{"compound": "(2×2)-O_fcc/Ir(111) at θ_O = 0.25", "system": "Cl atom (bonded to Ir of the surface) of reacted Si2Cl6 (split into Cl2Si (on Ir and O), Cl3OSi (with O from the slab, on Ir) and Cl (on Ir)), surface coverage 0.98 nm⁻²", "method": "PBEsol ΔSCF on r2SCAN+rVV10 geometries", "remark": "not checked against measurements; other products may be lower", "ΔEB(Cl 2p3/2) relative to Si-bonded Cl in Si2Cl6 gas with the surface's pre-adsorption work function added [eV]": -3.56}
{"compound": "perovskite modification of KNbO3", "system": "fully relaxed, R3m, pseudocubic setting, a ≤ b ≤ c", "method": "PBEsol", "remark": "not checked against measurements; one mode may be slightly unstable", "polar displacement parallel to a averaged over niobium sites [Å]": 0.103, "site-averaged Nb polar displacement δb [Å]": 0.103, "average Nb polar off-centering along c [Å]": 0.103}
{"compound": "gaseous GeF4⁻", "system": "doublet, anion of: germanium tetrafluoride", "method": "ωB97X-D3(BJ)", "Hirshfeld atomic charge of Ge [e]": 0.33, "min. signed Hirshfeld charge on one F atom [e]": -0.35, "highest Hirshfeld charge on any F atom [e]": -0.31, "Ge Hirshfeld spin population": 0.62, "minimum stockholder (Hirshfeld) spin population at an individual F atom": 0.04, "most positive spin population of an individual fluorine atom from Hirshfeld analysis": 0.15}
{"compound": "non-crystalline Ta2O5 with 4.7 surface OH groups per square nanometer", "system": "reaction [C2H3O2]* + Ru(tmm)(CO)3 → [C2H3O2]Ru(tmm)(CO)2* + CO (Ru(tmm)(CO)3 = tricarbonyl(trimethylenemethane)ruthenium) at a full inhibitor layer of acetic acid (bound by AcOH + OH* → C2H3O2* + H2O; 3.9 per nm²), A = 1.27 nm², P = 10 Pa", "method": "transition-state theory on ωB97M-V//r2SCAN+rVV10", "remark": "not checked against measurements; from a constrained structure, not a true saddle; one patch of a glass that a learned potential made; the slab has a lower form; with estimated vibrations", "log10 of the rate constant from the adsorbed state in s⁻¹ at 250 °C": -5.7}
{"compound": "midway position of the rigid shift by 1/6[11-2] across (111) in a random face-centred cubic Cu0.75Ag0.25 alloy", "system": "without solute segregation", "method": "r2SCAN", "remark": "not checked against measurements", "generalized stacking fault energy (GSFE) [mJ/m²]": 128}
{"compound": "amorphous InGaZnO4 (cooled at 270 K/ps)", "system": "O atom (bonded to 4 In at 2.07 to 2.41 Å), defect-free, quenched sample 7", "method": "LAK on r2SCAN geometries", "remark": "such values missed their lab check; a learned potential made the glass", "oxygen-17 quadrupolar coupling C_Q [MHz]": -2.81}
{"compound": "clean Si(001)-2×1, strained by −3.0% in its plane", "system": "neutral C atom on Si's site, 2.22 nm² supercell", "method": "HSE06-D3(BJ)//r2SCAN+rVV10", "remark": "r2SCAN+rVV10 missed its lab check", "segregation energy from the ninth atomic layer to the top atomic layer (negative if favourable) [eV]": -0.45, "segregation energy from the ninth atomic layer to the second atomic layer (negative if favourable) [eV]": -0.12, "segregation energy from the ninth atomic layer to the third atomic layer (between the dimer rows) (negative if favourable) [eV]": 0.36, "segregation energy from the ninth atomic layer to the fourth atomic layer (between the dimer rows) (negative if favourable) [eV]": 0.29, "segregation energy from the ninth atomic layer to the fourth atomic layer (under a dimer row) (negative if favourable) [eV]": -0.62, "segregation energy from the ninth atomic layer to the sixth atomic layer (negative if favourable) [eV]": -0.05}
{"compound": "amorphous Al2O3", "system": "reaction Al-O + H2S → Al-SH + H-O of one molecule with one Al-O bond, at one 1.77 Å bond picked for a low transition state, with the attacked Al bonded to 4 O, and the leaving O to 3 Al at angles of 91° and 138° to the bond", "method": "transition-state theory on r2SCAN+rVV10", "remark": "not checked against measurements; a learned potential made the glass; other bonds change too; may be several orders of magnitude too high; the search is unsure in glasses with a metal; the attacked bond doesn't fully break; no tunnelling or back reaction", "log10(k/s⁻¹) at 25 °C, with the molecule already next to the bond": 8.4, "log10 per-bond rate (s⁻¹, equilibrated with 1 bar of gas, 25 °C)": -10.1}
{"compound": "tetragonal AuPb3", "space_group": "#121", "system": "cell and coordinates from the r²SCAN meta-GGA", "method": "LAK + Boltzmann transport with a constant mean free path", "remark": "not checked against measurements", "transverse ordinary magnetoresistance Δρ/ρ0 (three-axis mean, B × mean free path = 100 T·nm) [%]": 5.7, "transverse ordinary magnetoresistance Δρ/ρ0 (three-axis mean, B × mean free path = 1000 T·nm) [%]": 110, "orbital Δρ∥/ρ0 averaged over three axes at Bℓ = 100 T·nm [%]": 3.2, "orbital Δρ∥/ρ0 averaged over three axes at Bℓ = 1000 T·nm [%]": 41}
{"compound": "CH2OH adsorbed on Al/Ir-terminated IrAl(110)", "method": "rev-vdW-DF2", "d(C_ads–Ir_surf), shortest [Å]": 2.12, "d(O_ads–Al_surf), shortest [Å]": 1.95, "C-H bond length of the adsorbed species [Å]": 1.10, "C-O bond length of the adsorbed species [Å]": 1.52, "O-H bond length of the adsorbed species [Å]": 0.98}
{"compound": "tetragonal SiTa2", "space_group": "#140", "system": "cell and coordinates from the r²SCAN meta-GGA", "method": "r2SCAN + Boltzmann transport with a constant mean free path", "remark": "this method missed its lab check; the bands' parts of the mean Hall coefficient nearly cancel, so unequal scattering could change even its sign", "ordinary RH at 295 K (H ∥ a, low-field limit, negative if electron-like) [×10⁻¹⁰ m³/C]": -0.904, "ordinary Hall resistivity per unit field ρH/B at 295 K for weak B along c (negative for electron-like conduction) [×10⁻¹⁰ m³/C]": -6.27, "ordinary ⟨RH⟩ (295 K, B → 0, orientation average) [×10⁻¹⁰ m³/C]": -2.69}
{"compound": "a-Si3N4 surface bearing 4.3 NH2 groups and 4.3 NH groups per nm²", "system": "reaction N-H* + hexyne → N-(hexyne·H)* (hexyne = 3-hexyne), 1.16 nm² supercell", "method": "HSE06-D3(BJ)//r2SCAN+rVV10", "remark": "r2SCAN+rVV10 missed its lab check on barriers; its edge-sharing tetrahedra may be unusually reactive; one patch of a glass that a learned potential made; the slab has a lower form", "ΔE‡ (from the adsorbed state) [eV]": 1.98, "apparent activation energy relative to the separated reactants [eV]": 1.15}